Calculated properties

crystal & space group & functional & result \\
\hline
Sr6As2PN & P21/c & r2SCAN+rVV10 & number of 4s electrons per arsenic atom in filled states 1.8; DOS-weighted average of E − E_VBM over occupied As 4s states -9.12 eV; number of 4p electrons per arsenic atom in filled states 4.9; DOS-weighted average of E − E_VBM over occupied As 4p states -1.05 eV; number of 3p electrons per phosphorus atom in filled states 5.0; DOS-weighted average of E − E_VBM over occupied P 3p states -0.75 eV \\
Sr₆InCrB₆O₁₈ & R3̄ & r2SCAN+U & m* of holes parallel to the (001) plane 30 mₑ; hole eff. mass (c direction) 9.4 mₑ \\